1. dangling bond on an In atom bonded to two P and one O, close to the interface of In-terminated InP(001) with Al2O3, 0.4 Å into the InP from interface 2, the lower cation-terminated (001) face of InP against Al2O3, total charge 0, reaction: In• + HCl → In-Cl + H: DFT-r2SCAN (remark: one path at one site in one model; may include a change elsewhere in the stack; not checked against measurements) ΔE_rxn (separated reactants → separated products) 0.72 eV
2. an In dangling bond (backed by two As and one O) near the interface of HfO2 on In-terminated InAs(001), 0.3 Å into the InAs from interface 1, the upper cation-terminated (001) face of InAs against HfO2, total charge 0, reaction: In• + H2 → In-H + H: r²SCAN+rVV10 (remark: one path at one site in one model; an end point may not be fully relaxed; not checked against measurements) ΔE_rxn (separated reactants → separated products) 1.98 eV